At the LAK on r²SCAN geometries level, an O atom (bonded to 2 Ga and 1 Zn; 3.21 Å from the defect) at an O vacancy holding two H (charge 0; as two H on metals; the missing O was bonded to 2 Ga and 2 Zn; nearest metals Ga at 2.2 Å, Ga at 2.4 Å, Zn at 2.5 Å, Zn at 2.6 Å and Ga at 3.6 Å) in gallium zinc oxide (amorphous, 2 Ga per 1 Zn) (remark: such values missed their lab check; a learned potential made the glass) shows a C_Q(¹⁷O) of 4.90 MHz.
According to HSE06 on r²SCAN geometries, an O atom (bonded to 3 In and 1 Zn; 3.17 Å from the defect) at an O vacancy holding one H (charge +1; as H on metal; the missing O was bonded to 2 In and 1 Ga; nearest metals Ga at 1.8 Å, In at 2.2 Å, In at 2.3 Å, In at 3.6 Å and Ga at 3.7 Å) in amorphous indium gallium zinc oxide with an atomic ratio of In:Ga:Zn = 3:2:1 (remark: such values missed their lab check; a learned potential made the glass) has a C_Q(¹⁷O) of -3.61 MHz.
According to HSE06 on r²SCAN geometries, an O atom (bonded to 2 In and 1 Zn; 2.86 Å from the defect) at two interstitial H from a split H2 (charge 0; as one H on metal and a hydroxyl; the metals nearest to either H are Zn at 1.6 Å, Zn at 1.7 Å, In at 2.6 Å, Zn at 2.6 Å and In at 2.6 Å) in amorphous In-Zn oxide (In:Zn = 2:1) (remark: such values missed their lab check; a learned potential made the glass) has a C_Q(¹⁷O) of 5.43 MHz.
At the LAK on r²SCAN geometries level, an O atom (neighbours Ga at 1.84 Å (which has 4 O), Ga at 1.90 Å (5 O), Ga at 1.94 Å (4 O); 1.95 Å from the defect) at an O vacancy with one H 4.0 Å away (charge +1; as H on metal; the missing O was bonded to 3 Ga; the metals nearest to the vacant site are Ga at 1.7 Å, Ga at 2.1 Å, Ga at 2.4 Å, Ga at 3.0 Å and Ga at 3.4 Å) in gallium zinc oxide (amorphous, 5 Ga per 1 Zn) (remark: such values missed their lab check; a learned potential made the glass; includes a lasting rearrangement of the glass) shows a C_Q(¹⁷O) of 3.82 MHz and a quadrupolar asymmetry parameter ηQ of 0.70.
At the LAK on r²SCAN geometries level, an O atom (bonded to 2 Ga and 1 Zn; 3.61 Å from the defect) at interstitial H (charge -1; as a hydroxyl; nearest metals Ga at 2.4 Å, Zn at 2.5 Å, Zn at 2.5 Å, Ga at 2.8 Å and Ga at 3.0 Å) in amorphous Ga-Zn oxide (Ga:Zn = 1:1) (remark: such values missed their lab check; a learned potential made the glass; metals trap two of the electrons) shows a C_Q(¹⁷O) of 3.98 MHz.
According to LAK on r²SCAN geometries, an O atom (bonded to 3 In at 2.02 to 2.15 Å) in amorphous indium gallium zinc oxide with an atomic ratio of In:Ga:Zn = 1:1:2 (defect-free, quenched sample 7) (remark: such values missed their lab check; a learned potential made the glass) has a C_Q(¹⁷O) of 4.19 MHz.
According to DFT-r2SCAN, an O atom (bonded to 3 Ga; 3.01 Å from the defect) at an O vacancy holding one H (charge +1; as H on metal; the missing O was bonded to 3 Ga; nearest metals Ga at 1.9 Å, Ga at 2.1 Å, Ga at 2.4 Å, Ga at 3.4 Å and Ga at 3.6 Å) in amorphous In-Ga oxide (In:Ga = 1:5) (remark: such values missed their lab check; a learned potential made the glass; includes a lasting rearrangement of the glass) has a C_Q(¹⁷O) of 3.14 MHz and a quadrupolar asymmetry parameter ηQ of 0.71.
According to HSE06 on r²SCAN geometries, an O atom (bonded to 1 In and 3 Zn; to 1 In and 2 Zn without the defect; 2.77 Å from the defect) at an O vacancy holding one H (charge +1; as H on metal; the missing O was bonded to 1 In and 3 Zn; nearest metals Zn at 1.8 Å, Zn at 2.0 Å, In at 2.4 Å, Zn at 2.5 Å and Zn at 3.0 Å) in indium zinc oxide (amorphous, 1 In per 3 Zn) (remark: such values missed their lab check; a learned potential made the glass; the sign means little, as η is near 1) has a C_Q(¹⁷O) of 3.06 MHz.
At the LAK on r²SCAN geometries level, an O atom (bonded to 2 Ga and 1 Zn; 3.70 Å from the defect) at an O vacancy holding one H (charge +1; as H on metal; the missing O was bonded to 2 Ga and 1 Zn; nearest metals Ga at 1.9 Å, Ga at 1.9 Å, Zn at 2.3 Å, Zn at 3.6 Å and Zn at 3.7 Å) in amorphous In-Ga-Zn oxide (In:Ga:Zn = 1:4:1) (remark: such values missed their lab check; a learned potential made the glass) shows a C_Q(¹⁷O) of 5.18 MHz.
According to r²SCAN with semicore states, an O atom (bonded to 2 Ga and 1 Zn at 1.85 to 2.11 Å) in amorphous indium gallium zinc oxide with an atomic ratio of In:Ga:Zn = 2:3:1 (defect-free, quenched sample 3) (remark: such values missed their lab check; a learned potential made the glass) has a C_Q(¹⁷O) of 5.12 MHz.
According to DFT-r2SCAN, an O atom (bonded to 2 In and 1 Ga; 3.79 Å from the defect) at an O vacancy holding one H (charge +1; as H on metal; the missing O was bonded to 3 Ga; nearest metals Ga at 1.6 Å, Ga at 2.8 Å, Ga at 2.9 Å, In at 3.1 Å and Ga at 3.5 Å) in indium gallium oxide (amorphous, 1 In per 2 Ga) (remark: such values missed their lab check; a learned potential made the glass) has a C_Q(¹⁷O) of 5.66 MHz and a quadrupolar asymmetry parameter ηQ of 0.07.
According to LAK on r²SCAN geometries, an O atom (bonded to 2 In and 2 Zn; 2.26 Å from the defect) at an O vacancy (charge +2; the missing O was bonded to 3 In and 1 Zn; nearest metals In at 2.0 Å, Zn at 2.2 Å, In at 2.2 Å, In at 2.9 Å and Zn at 3.1 Å) in amorphous In-Ga-Zn oxide (In:Ga:Zn = 10:1:1) (remark: such values missed their lab check; a learned potential made the glass; includes a lasting rearrangement of the glass) has a C_Q(¹⁷O) of 1.33 MHz.
According to LAK on r²SCAN geometries, an O atom (bonded to 1 In and 2 Ga at 1.86 to 2.20 Å) in indium gallium oxide (amorphous, 1 In per 1 Ga) (defect-free, quenched sample 6) (remark: such values missed their lab check; a learned potential made the glass) has a C_Q(¹⁷O) of 4.18 MHz.
At the LAK on r²SCAN geometries level, an O atom (bonded to 3 In and 1 Ga at 1.98 to 2.32 Å) in indium gallium oxide (amorphous, 2 In per 1 Ga) (defect-free, quenched sample 8) (remark: such values missed their lab check; a learned potential made the glass) shows a C_Q(¹⁷O) of 2.87 MHz.
According to LAK on r²SCAN geometries, an O atom (bonded to 4 In at 2.08 to 2.23 Å) in indium zinc oxide (amorphous, 5 In per 1 Zn) (defect-free, quenched sample 4) (remark: such values missed their lab check; a learned potential made the glass) has a C_Q(¹⁷O) of 2.63 MHz.
At the LAK on r²SCAN geometries level, an O atom (bonded to 1 In, 1 Ga and 2 Zn; to 1 In and 2 Zn without the defect; 3.61 Å from the defect) at interstitial H (charge +1; as a hydroxyl; nearest metals Ga at 2.3 Å, Ga at 2.6 Å, In at 2.8 Å, Zn at 2.9 Å and In at 3.0 Å) in amorphous InGaZnO4 (cooled at 3 K/ps) (remark: such values missed their lab check; a learned potential made the glass; includes a lasting rearrangement of the glass) shows a C_Q(¹⁷O) of 2.14 MHz.
According to DFT-r2SCAN, an O atom (bonded to 2 In and 2 Zn; 3.33 Å from the defect) at an O vacancy holding one H (charge -1; as H on metal; the missing O was bonded to 2 In and 2 Zn; nearest metals Zn at 1.8 Å, Zn at 1.9 Å, In at 2.4 Å, In at 3.1 Å and Zn at 3.5 Å) in amorphous indium gallium zinc oxide with an atomic ratio of In:Ga:Zn = 2:1:3 (remark: such values missed their lab check; a learned potential made the glass; the structure isn't a minimum in HSE06; it may ionize in a larger cell; metals trap two of the electrons, and in HSE06 such forms are almost never as stable as charge +1) has a C_Q(¹⁷O) of 3.57 MHz and a quadrupolar asymmetry parameter ηQ of 0.70.
At the DFT-r2SCAN level, an O atom (bonded to 4 Zn; 3.97 Å from the defect) at an O vacancy with one H 3.6 Å away (charge -1; as H on metal; the missing O was bonded to 2 In and 2 Zn; the metals nearest to the vacant site are In at 1.8 Å, In at 2.1 Å, Zn at 2.3 Å, Zn at 2.4 Å and In at 3.5 Å) in amorphous indium gallium zinc oxide with an atomic ratio of In:Ga:Zn = 1:1:4 (remark: such values missed their lab check; a learned potential made the glass; it may ionize in a larger cell; metals trap two of the electrons, and in HSE06 such forms are almost never as stable as charge +1) shows a C_Q(¹⁷O) of 2.09 MHz and a quadrupolar asymmetry parameter ηQ of 0.50.
At the r²SCAN with semicore states level, an O atom (bonded to 2 Ga and 1 Zn at 1.84 to 2.02 Å) in amorphous indium gallium zinc oxide with an atomic ratio of In:Ga:Zn = 1:2:1 (defect-free, quenched sample 6) (remark: such values missed their lab check; a learned potential made the glass) shows a C_Q(¹⁷O) of 4.17 MHz.
According to HSE06 on r²SCAN geometries, an O atom (bonded to 3 Ga; 3.24 Å from the defect) at interstitial H (charge -1; as a hydroxyl; nearest metals Ga at 2.3 Å, Ga at 2.5 Å, Ga at 2.5 Å, Zn at 3.0 Å and Zn at 3.5 Å) in gallium zinc oxide (amorphous, 1 Ga per 2 Zn) (remark: such values missed their lab check; a learned potential made the glass; metals trap two of the electrons, and in HSE06 such forms are almost never as stable as charge +1) has a C_Q(¹⁷O) of 6.29 MHz.
At the LAK on r²SCAN geometries level, an O atom (bonded to 4 Ga; 2.97 Å from the defect) at interstitial H (charge -1; as H on metal; nearest metals Ga at 1.6 Å, Ga at 2.0 Å, Ga at 2.7 Å, Ga at 2.9 Å and Ga at 2.9 Å) in amorphous Ga₂O₃ (remark: such values missed their lab check; a learned potential made the glass; usually not the lowest form at this charge) shows a C_Q(¹⁷O) of 1.58 MHz.
According to LAK on r²SCAN geometries, an O atom (bonded to 1 In and 3 Ga; 3.11 Å from the defect) at interstitial H (charge -1; as H on metal; nearest metals Ga at 1.6 Å, Zn at 1.8 Å, Ga at 3.1 Å, In at 3.2 Å and Ga at 3.3 Å) in amorphous In-Ga-Zn oxide (In:Ga:Zn = 1:3:2) (remark: such values missed their lab check; a learned potential made the glass; usually not the lowest form at this charge; the sign means little, as η is near 1) has a C_Q(¹⁷O) of 3.16 MHz.
According to HSE06 on r²SCAN geometries, an O atom (bonded to 2 In and 2 Ga; to 2 In and 1 Ga without the defect; 3.16 Å from the defect) at interstitial H (charge +1; as a hydroxyl; nearest metals Zn at 2.3 Å, In at 2.6 Å, In at 2.6 Å, In at 2.6 Å and In at 3.0 Å) in amorphous indium gallium zinc oxide with an atomic ratio of In:Ga:Zn = 3:1:1 (remark: such values missed their lab check; a learned potential made the glass; the structure isn't a minimum in HSE06; includes a lasting rearrangement of the glass) has a C_Q(¹⁷O) of 4.36 MHz.
According to LAK on r²SCAN geometries, an O atom (bonded to 3 In and 1 Zn; 2.96 Å from the defect) at an O vacancy holding one H (charge -1; as H on metal; the missing O was bonded to 3 In and 1 Zn; nearest metals In at 2.2 Å, In at 2.2 Å, Zn at 2.3 Å, In at 2.3 Å and In at 3.1 Å) in indium zinc oxide (amorphous, 1 In per 2 Zn) (remark: such values missed their lab check; a learned potential made the glass; it may ionize in a larger cell; metals trap two of the electrons, and in HSE06 such forms are almost never as stable as charge +1) has a C_Q(¹⁷O) of 1.70 MHz.
At the r²SCAN with semicore states level, an O atom (bonded to 3 In at 2.06 to 2.14 Å) in indium gallium oxide (amorphous, 3 In per 1 Ga) (defect-free, quenched sample 7) (remark: such values missed their lab check; a learned potential made the glass) shows a C_Q(¹⁷O) of 4.43 MHz.
At the DFT-r2SCAN level, an O atom (bonded to 2 In and 1 Ga; to 3 In and 1 Ga without the defect; 3.43 Å from the defect) at interstitial H (charge -1; as a hydroxyl; nearest metals Zn at 2.6 Å, In at 2.7 Å, Ga at 2.8 Å, Zn at 2.8 Å and In at 2.8 Å) in amorphous indium gallium zinc oxide with an atomic ratio of In:Ga:Zn = 5:1:6 (remark: such values missed their lab check; a learned potential made the glass; it may ionize in a larger cell; metals trap two of the electrons, and in HSE06 such forms are almost never as stable as charge +1) shows a C_Q(¹⁷O) of 4.26 MHz and a quadrupolar asymmetry parameter ηQ of 0.57.
At the HSE06 on r²SCAN geometries level, an O atom (bonded to 1 Ga and 3 Zn; 3.21 Å from the defect) at interstitial H (charge -1; as a hydroxyl; nearest metals Zn at 2.5 Å, Zn at 2.6 Å, Zn at 2.7 Å, Zn at 2.8 Å and Zn at 2.9 Å) in gallium zinc oxide (amorphous, 1 Ga per 5 Zn) (remark: such values missed their lab check; a learned potential made the glass; metals trap two of the electrons, and in HSE06 such forms are almost never as stable as charge +1; includes a lasting rearrangement of the glass) shows a C_Q(¹⁷O) of -2.10 MHz.
At the DFT-r2SCAN level, an O atom (bonded to 1 In and 3 Zn; 2.31 Å from the defect) at an O vacancy with one H 2.3 Å away (charge -1; as H on metal; the missing O was bonded to 1 In and 4 Zn; the metals nearest to the vacant site are Zn at 1.5 Å, Zn at 1.7 Å, Zn at 2.0 Å, Zn at 2.4 Å and In at 2.4 Å) in indium zinc oxide (amorphous, 1 In per 5 Zn) (remark: such values missed their lab check; a learned potential made the glass; it may ionize in a larger cell; metals trap two of the electrons, and in HSE06 such forms are almost never as stable as charge +1) shows a C_Q(¹⁷O) of 2.37 MHz and a quadrupolar asymmetry parameter ηQ of 0.60.